| Formula | Case | Theory | Remark | Cu 2p3/2 BE (vs. EF, one-point calibration to experiment) [eV] | Cu 2p3/2 CLS relative to the substrate component [eV] |
|---|---|---|---|---|---|
| bare Cu(111) | surface Cu atom (bonded to 9 Cu, and to Cl of the adsorbate; level with the adsorbate-free surface's top heavy atom; one of 4 alike) beside intact adsorbed WCl5, coverage 1.14 per nm² | PBEsol ΔSCF on r2SCAN+rVV10 geometries | its lab check passed, but had no case like this; may be in another magnetic state | 932.35 | -0.46 |